{"compound": "Ag1 W4", "space_group": "I4/m", "system": "Au dopant on an Ag site (Au_Ag), 1 in 5", "method": "DFT (LDA)", "mean density of states in a window of roughly ±0.4 eV centred on E_F [states/eV per atom]": 0.791}
{"compound": "Ga1 Sb3 Zr2", "space_group": "P-4m2", "system": "neutral Sb vacancy (V_Sb) (9-fold site), 24-atom cell", "method": "SCAN+rVV10", "mean density of states in a window of roughly ±0.4 eV centred on E_F [states/eV per atom]": 0.452}
{"compound": "C5 Ge3 Si8", "space_group": "Cm", "method": "r²SCAN+SOC", "mean density of states in a window of roughly ±0.4 eV centred on E_F [states/eV per atom]": 0.111}
{"compound": "WRuIr2O8", "space_group": "Cmm2", "method": "DFT-r2SCAN", "mean density of states in a window of roughly ±0.4 eV centred on E_F [states/eV per atom]": 0.446}
{"compound": "Co1 Ru5 W2", "space_group": "Amm2", "system": "Zr dopant on a W site (Zr_W) (site 1 of 2), 1 in 8", "method": "DFT-HSE06", "mean density of states in a window of roughly ±0.4 eV centred on E_F [states/eV per atom]": 0.717}
{"compound": "Ti4GaC2", "space_group": "Cmcm", "system": "neutral Ga-on-Ti antisite (14-fold site), 42-atom cell", "method": "DFT-r2SCAN", "mean density of states in a window of roughly ±0.4 eV centred on E_F [states/eV per atom]": 0.485}
{"compound": "NaUO4", "space_group": "R-3m", "method": "LDA+U", "mean density of states in a window of roughly ±0.4 eV centred on E_F [states/eV per atom]": 0.349}
{"compound": "Ag1 Ga2 Se4", "space_group": "P-42m", "system": "Au dopant on an Ag site (Au_Ag), 1 in 4", "method": "DFT-r2SCAN", "mean density of states in a window of roughly ±0.4 eV centred on E_F [states/eV per atom]": 0.421}